Calculated properties

Formula	Functional	Remark	Result
homogeneous gas reaction in which HfH3(CH3O) and SiH4 swap ligands to yield HfH4 and SiH3OCH3	PW6B95-D3(BJ)//ωB97X-D3(BJ)	not checked against measurements	reaction enthalpy at 298 K 143.3 kJ/mol
gas-phase dissociation GaF3(NHMe2) → GaF3 + HNMe2	CCSD(T)//ωB97X-D3(BJ)	not checked against measurements	bond dissociation energy at 0 K 1.90 eV